1. (110) B2 SiRu surface, 10.3 Å thick: PET-OMat-S (machine-learned potential) surface energy 1.54 J/m²
2. trigonal GaBAs2 (P3m1, #156): PBEsol lattice constant a 3.662 Å, lattice constant c 6.173 Å, density 5.337 g/cm³, mean distance to the nearest neighbour 2.180 Å, mean distance from As to its nearest neighbour 2.147 Å